Simulation summary

Task: estimate the RPBE result for a B1 N3 Zr4(100) slab (Pm-3m).
Answer: ΔE_N (RPBE) -0.71 eV